First-principles data

Sr-site-substituted SrHfO3 in the perovskite structure (1 Cd per 8 f.u.), equilibrium P-4m2 lattice, pseudocubic axes a, b, c from shortest to longest | PBEsol on r2SCAN+rVV10 geometries (remark: this method missed its lab check) | high-frequency dielectric constant along a 4.50 | ε∞ along b 4.50 | high-frequency relative permittivity parallel to the c axis 4.63
the aqueous cleavage of the Zr-N bond of Zr(OH)3-NHZr(OH)3 (a cluster model of the oxidised surface of a nitride of Zr) by HCl, 3 further explicit waters, etchant at 1 mol/L, its parts already together, a path on which the metal first binds the new group | LC-ωPBE-D3(BJ)/SMD//B3LYP-D4 (remark: this method missed its lab check; the metal has fewer neighbors than in many solids, so may react far more easily than its film; the metal may hold too few waters; ωB97M-V's barriers on metals are below measured ones; forms with a further bridge, which can be much lower, were left out) | overall free-energy barrier ΔG‡ (25 °C, largest climb from the reactants or any earlier minimum) 49.9 kJ mol⁻¹ | common logarithm of the transition-state theory (TST) rate per bond per second with 1 molar pre-associated etchant at 25 °C 4.1
interstitial Ni in amorphous SiBCN containing 8% H, charge state q = 0, lowest-energy site per supercell, averaged over supercells | r²SCAN (remark: this method missed its lab check; the glass is a bond-switching model; the guest binds to a flaw of the glass in some cells) | shortest interatomic distance from Ni 1.95 Å
S3SeZn4 (space group P-43m), substitutional C impurity at the Zn site, ordered phase of the alloy | DD-RSH-CAM | maximum stable charge state 2 e | lowest stable charge state -2 e
V solute at the Σ5(310)[001] STGB in bcc Mo, Mo substitutional site, 1.2 Å off the boundary plane, 1 solute/0.78 nm² | r²SCAN (remark: this method missed its lab check) | segregation energy relative to a substitutional site in bulk Mo (negative = favorable segregation) 0.06 eV
C-for-Si substitution in the near-interface region of the Al2O3/4H-SiC(0001) stack, 1.0 Å into 4H-SiC from interface 1, the Si face (0001) against Al2O3, site bonded to 3 C + 1 O | HSE06 (remark: one site in one model; one charge is only metastable; includes a wider rearrangement of the stack; this method missed its lab check) | E(+2/0) − EV in terms of the 4H-SiC valence band edge -0.06 eV | EC − ε(+2/0) of 4H-SiC 3.20 eV | thermodynamic transition level ε(+2/0) relative to the valence band maximum of amorphous Al2O3 1.53 eV | depth of the (+2/0) defect level below the conduction band edge of amorphous Al2O3 3.90 eV | E(+1/0) − EV in terms of the 4H-SiC valence band edge -0.28 eV | EC − ε(+1/0) of 4H-SiC 3.42 eV
θ-aluminum oxide, Mg–N complex (Mg_Al–N_O), lowest formation energy configuration for each q | r²SCAN (remark: the pair may not be bound; the supercell may bias an open shell's anisotropy; not checked against measurements) | lowest principal value of the elastic dipole tensor for q = -1, EF = E_VBM (positive = expansive) 6.2 eV | intermediate principal double-force moment of the defect (elastic dipole, positive = expansive), charge -1, Fermi level at the top of the valence band 9.8 eV | largest principal value of the elastic dipole tensor in charge state -1 with the Fermi level at the VBM (positive for lattice expansion) 13.2 eV
SiH3CH3* → CH3* + SiH3* on PF3-precovered (2.6 nm⁻²) Ni/Si-terminated NiSi(111), supercell area of 1.16 nm² | RPBE//rev-vdW-DF2 (remark: the clean surface was searched harder than the layer) | change in apparent activation energy relative to the clean surface, both measured from the gas phase 0.53 eV
magnesium zinc oxide MgZnO2 (space group Pmc21), substitutional Sb impurity at the Mg site, ordered alloy, at the chemical-potential limit that minimizes the defect formation energy, μ_Sb = 0 eV and μ_Mg = -3.47 eV referenced to the elements | r2SCAN with HSE06 band edges (remark: the host itself is unstable; the chemical potentials are unsure; an unsure finite-size correction; not checked against measurements) | E_f(q = +3, EF = E_VBM) -4.67 eV | E_f(q = +2, EF = E_VBM) -2.91 eV
Cl-passivated Si(111) (one Cl per top-layer Si), one impact of a neutral 50 eV Ar atom, perpendicular incidence, target point 0.1 Å from the highest Si, line 0.10 Å from Cl lying 2.1 Å above the top and 0.10 Å from Si lying at the top, substrate at 0 K | r²SCAN (remark: not checked against measurements; the slab is thin for this impact; one trajectory, not a mean) | residual energy change ΔE (relaxed slab and departed species at rest minus unperturbed slab and free projectile) 7.26 eV
bare Cu(100), ordered monolayer of the amine C10H6F17N (R-NH2 → RNH2*, R = 1H,1H,2H,2H-perfluorodecyl), 3.16 molecules per nm², 1 per cell | rev-vdW-DF2 (remark: this kind of calculation missed its lab check; such changes were mostly too negative) | work function change upon coating -0.79 eV
(0001)-oriented wurtzite Al0.67Sc0.33N sandwiched between bottom Mo(110) and top W(110) in short circuit, 8 cation planes thick, ordered alloy with zigzag chains of the rarer cation, bcc Mo and bcc W strained to fit the film, abrupt single-domain model, polarized away from the top interface, at the interface that the polarization points toward | r2SCAN+rVV10 (remark: not checked against measurements) | interfacial Al–Mo contact density (Al in the film, Mo in the electrode) 19.3 per nm² | minimum distance between Al in the film and Mo in the electrode 2.74 Å | average Al(film)–Mo(electrode) contact distance 2.99 Å | interfacial Sc–Mo contact density (Sc in the film, Mo in the electrode) 15.7 per nm² | minimum distance between Sc in the film and Mo in the electrode 2.76 Å | average Sc(film)–Mo(electrode) contact distance 3.43 Å
C on O's site with added H near the interface of amorphous HfO2 on amorphous InGaZnO4, 6.7 Å into the amorphous InGaZnO4 from interface 1 | HSE06 (remark: one site in one model; the passivant doesn't stay bonded at the defect; its depth differs with its charge) | spin-only total magnetic moment of the supercell, charge state +4 1 Bohr magnetons | largest Hirshfeld atomic magnetic moment, on Ga, in charge state +4 0.39 Bohr magnetons
Si-rich a-SiN:H with 13 at.% H (Si52N56H16 model), reaction Si-H + NH3 → Si-NH2 + H2 of one molecule with one Si-H bond, for a single site chosen for its low-energy transition state, bond length 1.48 Å, the Si under attack bound to 1 H and 3 N and the departing H to 1 Si | rev-vdW-DF2 on r2SCAN+rVV10 geometries (remark: not checked against measurements; the glass is a bond-switching model; other bonds change too) | energy of the pre-reaction complex relative to the gas-phase molecule and the bare glass -0.54 eV
hexagonal gallium(III) nitride, Cd–F complex (Cd_Ga–F_i), lowest formation energy configuration for each q | HSE06 (remark: the spin is unsure; not checked against measurements) | relaxation volume in charge state 0 19.3 Å^3 | formation energy sensitivity to equibiaxial tensile strain in the (001) plane for the defect with charge 0, ∂E_form/∂ε -255 meV/% | rate of change of the formation energy with uniaxial-stress tensile strain along [100], q = 0, lowest value over orientations -92 meV/% | rate of change of the formation energy with uniaxial-stress tensile strain along [100], q = 0, highest value over orientations -76 meV/%
bare Ta(110), ordered monolayer of the carboxylic acid C7H6O2 (R-COOH → RCOO* + ½ H2, R = phenyl), 5.21 molecules per nm², 2 per cell | optB88-vdW on rev-vdW-DF2 geometries (remark: not checked against measurements; noisy by about 0.05 eV) | surface work function prior to functionalisation 4.99 eV